When VCs₂Br₅ (space group I4mm) is calculated with DFT-HSE06, the calculated min. direct gap is 2.66 eV.
We ran DFT-r2SCAN on La₃SbO₇ (space group Cmcm) and found that its calculated min. direct gap is 3.79 eV and its calculated band-gap energy (incl. SOC) is 3.59 eV.
When Li2Ca5F12 (space group C2/m) is calculated with DFT-HSE06, the calculated min. direct gap is 8.67 eV and the calculated band-gap energy (incl. SOC) is 8.63 eV.
When C7H15N3O5 (space group P21) is calculated with r²SCAN+rVV10, the calculated min. direct gap is 5.41 eV.
We ran DFT-HSE06 on Sc₃PtLi₃O₈ (space group R-3m) and found that its calculated min. direct gap is 3.96 eV, its calculated band-gap energy (incl. SOC) is 3.83 eV and its calculated smallest same-k valence-to-conduction gap with SOC is 3.83 eV.
We ran DFT-HSE06 on IrGdK₂O₆ (space group Fm-3m) and found that its calculated min. direct gap is 0.93 eV.
We ran DFT-r2SCAN on Rh₂CaTeO₆ (space group R3) and found that its calculated min. direct gap is 1.15 eV and its calculated band-gap energy (incl. SOC) is 0.81 eV.
We ran DFT-HSE06 on C₁₀H₁₄CoN₈O₂ (space group P-1) and found that its calculated min. direct gap is 4.38 eV.
We ran DFT-HSE06 on PuPbLi₂Br₈ (space group P-1) and found that its calculated min. direct gap is 1.50 eV.
We ran r²SCAN+rVV10 on HgAgBr₃ (space group Cmc2₁) and found that its calculated min. direct gap is 1.12 eV and its calculated band-gap energy (incl. SOC) is 1.12 eV.
We ran DFT-HSE06 on Mo₃CsBr₃Cl₄ (space group P-31c) and found that its calculated min. direct gap is 3.86 eV and its calculated band-gap energy (incl. SOC) is 3.84 eV.
We ran DFT-HSE06 on Hg₂KCs₃Cl₈ (space group P-3m1) and found that its calculated min. direct gap is 4.47 eV, its calculated band-gap energy (incl. SOC) is 4.41 eV and its calculated smallest same-k valence-to-conduction gap with SOC is 4.41 eV.
When CuBiO₃ (space group P2₁/c) is calculated with DFT-HSE06, the calculated min. direct gap is 2.14 eV, the calculated band-gap energy (incl. SOC) is 1.73 eV and the calculated smallest same-k valence-to-conduction gap with SOC is 2.09 eV.
We ran DFT-HSE06 on WHfSrO₆ (space group P-31c) and found that its calculated min. direct gap is 5.11 eV, its calculated band-gap energy (incl. SOC) is 4.95 eV and its calculated smallest same-k valence-to-conduction gap with SOC is 5.00 eV.
We ran DFT-HSE06 on Pt₂BiLiO₄ (space group P4/nmm) and found that its calculated min. direct gap is 2.05 eV, its calculated band-gap energy (incl. SOC) is 1.22 eV and its calculated smallest same-k valence-to-conduction gap with SOC is 1.64 eV.
When C18H8F16I2N4 (space group P-1) is calculated with DFT-HSE06, the calculated min. direct gap is 3.24 eV, the calculated band-gap energy (incl. SOC) is 3.14 eV and the calculated smallest same-k valence-to-conduction gap with SOC is 3.14 eV.